First-principles data

PBEsol+DMFT predicts that intermetallic AgCo4 (space group I4/m, No. 87) (with the lattice vectors of RhCo4) has a largest screened d-shell local moment in the paramagnetic phase of 0.896 μB, a largest equal-time local magnetic moment of any d shell of 1.630 μB and a quasi-particle mass in units of the bare band mass of 2.523.

DFT-PBEsol gives intermetallic Sc3AuIn2 (space group P4/mmm, No. 123) a lowest optical-branch frequency at the BZ center (negative for an imaginary mode) of 62.35 cm^-1.